Calculated properties

With transition-state theory on r²SCAN+rVV10 (no better than guessing on published processes), we obtain for the initial uptake of bis(ethylcyclopentadienyl)ruthenium after the inhibitor bis(dimethylamino)dimethylsilane (100 Pa; a layer with a one-molecule gap in each cell wherever it stays, which leaves SiOCH with none) on bare Ru(0001) versus methylated amorphous SiO2 (a model of SiOCH), with 2.8 Si-CH3 and 1.4 OH per nm² (precursor at 10 Pa) (remark: this method missed its lab check on sticking probabilities; first steps on ideal surfaces, not a film's selectivity; one patch of a glass that a learned potential made; the limits are for a further step that takes 1 s or no time; the slab may have a lower form; this approach missed its lab check on selectivity; uptake on Ru(0001) may be too high; uptake on SiOCH may be too high) a lower limit of log_10[R<sub>uptake</sub>(Ru(0001))/R<sub>uptake</sub>(SiOCH)] at 150 °C of 18.8 and an upper limit of the common logarithm of the uptake rate on Ru(0001) divided by that on SiOCH, 150 °C of 22.8.